When monoclinic (P21/c) Hf0.5Zr0.5O2 with B on 6.25% of the cation sites and compensating vacancies on 1.56% of the O sites (stress-free, one quasi-random Hf15Zr15B2O63 cell) is calculated with LDA (remark: not checked against measurements), the min(apc, bpc, cpc) is 5.069 Å, the intermediate pseudocubic lattice parameter is 5.126 Å and the longest pseudocubic lattice parameter is 5.258 Å.
When Y,H-codoped monoclinic Hf₀.₅Zr₀.₅O₂ (P21/c) with Y on 3.12% of cation sites and H on 1.56% of anion sites (stress-free, one quasi-random Zr16Hf15YO63H cell) is calculated with r²SCAN+rVV10 (remark: not checked against measurements), the min(apc, bpc, cpc) is 5.121 Å, the intermediate pseudocubic lattice parameter is 5.208 Å and the longest pseudocubic lattice parameter is 5.288 Å.